[HSE06] CaAl2Se2S2 [Cccm], (001) surface, ending in half a plane of Ca over Se, from the bulk band edges: ionization energy = 5.32 eV
[r2SCAN+rVV10] NbIrSe₄ [Cm, monoclinic]: layer thickness between outermost nuclei = 3.51 Å, layer strain when freed = -0.2 %, layer spacing in the crystal = 6.22 Å, shortest contact between layers = 3.59 Å
[HSE06] h-BN [P63/mmc], Be on B's site next to a vacancy of N: binding energy (positive if they attract) (Be_B(0) + v_N(+1) + h⁺ → Be_B–v_N(+2)) = 2.45 eV, binding energy (positive if they attract) (Be_B(-1) + v_N(+1) → Be_B–v_N(0)) = 2.98 eV, binding energy (positive if they attract) (Be_B(-1) + v_N(0) → Be_B–v_N(-1)) = 1.90 eV, binding energy (positive if they attract) (Be_B(-1) + v_N(-1) → Be_B–v_N(-2)) = 0.66 eV
[HSE06] BaMn₃(PO₄)₃ [Imma, orthorhombic], (110) surface plane, top layer a half-occupied layer of Mn, then O, from the bulk band edges: ionization energy = 6.27 eV